Simulation summary

- Co9Nb2W [P4/mmm]: r2SCAN PDOS(EF) of niobium 4d orbitals per eV per atom of Nb 0.099, PDOS(EF) of tungsten 5d orbitals per eV per atom of W 0.10, PDOS(EF) of cobalt 3d orbitals per eV per atom of Co 0.51
- Nb6PtRu [Pm-3]: r2SCAN atomic volume 17.2 Å³/atom
- BaSr4Cu2N4 [P4/ncc]: r2SCAN mean atoms-in-molecules (AIM) charge on Ba 1.33 e, mean atoms-in-molecules (AIM) charge on Sr 1.39 e, mean atoms-in-molecules (AIM) charge on Cu 0.04 e, mean atoms-in-molecules (AIM) charge on N -1.75 e
- ordered Ta0.75Nb0.25Mn2 [P3m1]: r2SCAN shear modulus 112 GPa, tensile modulus 255 GPa, Poisson's ratio 0.14, density ρ 10.4 g/cm³, bulk modulus (K) 118 GPa, universal anisotropy 0.04
- Bi3Pt4SbSr2 [P-4m2]: HSE06 calculated band gap with SOC 0.00 eV
- Ge2Ru3V2 [R3m]: HSE06 calculated Eg 0.80 eV
- CoCuF7 [Imma]: HSE06 largest sphere-integrated Co moment magnitude 2.32 Bohr magnetons, largest sphere-integrated Cu moment magnitude 1.29 Bohr magnetons, largest sphere-integrated F moment magnitude 0.13 Bohr magnetons
- Ra2AgO3 [Immm]: r2SCAN ΔHf -1.90 eV per atom
- Cs2Rb3CuSb2 [R-3m]: r2SCAN+rVV10 number of electrons in occupied 5p states per Cs atom 6.0, cesium 5p band centre (filled states only, valence band top at zero) -9.90 eV, number of electrons in occupied 4p states per Rb atom 6.0, rubidium 4p band centre (filled states only, valence band top at zero) -12.36 eV, number of electrons in occupied 3d states per Cu atom 9.8, copper 3d band centre (filled states only, valence band top at zero) -1.83 eV
- La2S4Y3 [C2/m]: r2SCAN ΔHf -2.04 eV per atom
- Si3VW4 [I4/mcm]: r2SCAN shear modulus 144 GPa, tensile modulus 368 GPa, Poisson's ratio 0.28, density ρ 13 g/cm³, bulk modulus (K) 276 GPa, universal anisotropy 0.03
- Cl8Sn2TiTl [P-1]: r2SCAN+U+rVV10 m(Ti) 0.82 Bohr magnetons
- CaLa2Si6 [P6/mmm]: r2SCAN bulk resistivity times mean free path along the axis where the product is largest 22.2 ×10⁻¹⁶ Ω m²
- C3Sb3Ti4Zr2 [C2/c]: r2SCAN occupied Sb 5s band center relative to the Fermi level -10.07 eV, number of electrons in occupied 5p states per Sb atom 3.5, occupied Sb 5p band center relative to the Fermi level -3.78 eV
- Al2C3Ti5 MAX phase: r2SCAN L* 73, CIELAB a* (+ red, − green) 2, b* value -2, metric chroma C*ab 2
- Rh2O3 [Pbca]: r2SCAN nearest-neighbour bond length d(Rh–O) 2.01 Å